Simulation summary

DFT-r2SCAN run on TiIrGe (Ima2) finished: states at Fermi level with spin-orbit coupling = 0.68 per eV per atom
DFT-r2SCAN run on hexagonal intermetallic Ta2Co3Ru (P63/mmc) finished: states at Fermi level with spin-orbit coupling = 1.19 per eV per atom, cohesive energy with spin-orbit coupling = 5.98 eV/atom